Computed values

Ta3LaO9 (space group No. 11), La vacancy, under the most favorable growth conditions for the defect by r2SCAN with HSE06 band edges (remark: By its imaginary polar vibration the perfect crystal would distort at 0 K, and these numbers are for the undistorted form) => ΔE_f(q = +3) with the Fermi energy at the VBM 4.59 eV, ΔE_f(q = +1) with the Fermi energy at the VBM 5.25 eV, ΔE_f(q = 0) with the Fermi energy at the VBM 5.97 eV, ΔE_f(q = -1) with the Fermi energy at the VBM 6.88 eV, ΔE_f(q = -2) with the Fermi energy at the VBM 7.62 eV, ΔE_f(q = -3) with the Fermi energy at the VBM 8.72 eV